First-principles data

At the PET-OMat-S (machine-learned potential) level, Ta2NbSe12I (P-421c) (remark: doubtful: the cells may differ in a second way, such as a distortion that only some of them made, so their differences needn't come from the stated change) shows an E_mix (ref. Nb3Se12I and Ta3Se12I, both P4/mnc) of -2.889 meV/atom.